Computed values

isolated neutral Cd–In diatomic system, lowest electronic state found, classical scattering by the repulsive part of the potential, by centre-of-mass energy by scalar-relativistic CCSD(T) (remark: not checked against measurements; less sure, as one determinant describes the pair poorly) → momentum-transfer cross section (at 300 eV) 3.55 Å²
Si(100)-(2×1), with one H on each dimer atom, C atom (in C7H10Ru; bonded to 3 C and Ru) of the adsorbed product of the step Si-H* + Ru(EtCp)(dmpd) → Si-Ru(EtCp)* + Hdmpd (dmpd = 2,4-dimethylpentadienyl), coverage 0.85 per nm² by r2SCAN+rVV10 (remark: the product may have lower forms) → shortest bond length C-C 1.42 Å, longest bond length C-C 1.49 Å, bond length C-Ru 2.17 Å, height above the adsorbate-free surface's top heavy atom 3.7 Å
Co(C2H5)Cl* dissociation into CoCl* and C2H5* on the Al/Co-terminated CoAl(110) surface by rev-vdW-DF2 (remark: this method missed its lab check; the program warned about an electronic state) → activation barrier from the adsorbed reactant 0.19 eV
gas-phase reaction SnH3Br → SnH3 + Br by ωB97M-V//PBE0-D3(BJ) → bond dissociation enthalpy at 298 K 324.7 kJ/mol, Gibbs energy of reaction at 298 K and 1 bar 287 kJ/mol, Gibbs energy of reaction at 500 K and 1 bar 261 kJ/mol, Gibbs energy of reaction at 700 K and 1 bar 235 kJ/mol
free-standing (001)-oriented anatase TiO2 film (I41/amd, 10 cation layers thick), bare by one-shot HSE06 on r2SCAN+rVV10 orbitals and geometries (remark: not checked against measurements; these methods wrongly put other TiO2 phases below rutile) → energy relative to the bulk rutile (P42/mnm) phase 102.1 meV per cation, energy of the crystal that it was cut from relative to the bulk rutile (P42/mnm) phase -90.5 meV per cation
C15 NaPt2 in No. 227, r2SCAN structure by r2SCAN with spin–orbit coupling → ballistic conductance per area (across the (001) plane) 0.544 ×10¹⁵ S/m², ballistic conductance per area (across the (110) plane) 0.542 ×10¹⁵ S/m², ballistic conductance per area (across the (111) plane) 0.520 ×10¹⁵ S/m²
Cl_O defect in a-In-Ga-Zn-O with a cation ratio of In:Ga:Zn = 4:2:3, at an O site originally bonded to Ga at 1.82 Å, Zn at 1.97 Å, Zn at 2.02 Å, In at 2.26 Å, Fermi level at the conduction band minimum, against ½Cl2 and ½O2 by HSE06 (relaxed in HSE06) (remark: a learned potential made the glass; not checked against measurements; one site in one model; includes a lasting rearrangement of the glass) → formation energy (charge +1) 1.97 eV, formation energy (charge -1) 3.44 eV
gas-phase reaction CoCp(CO)(py) → CoCp(CO) + pyridine, py: pyridine by a collision-limit estimate on r2SCAN-D4//PBE0-D3(BJ) (remark: not checked against measurements; a ground state's spin is unsure) → log10 of an upper bound on the high-pressure rate constant in s⁻¹ (200 °C) 10.7, log10 of an upper bound on the high-pressure rate constant in s⁻¹ (300 °C) 12.0, log10 of an upper bound on the high-pressure rate constant in s⁻¹ (400 °C) 12.8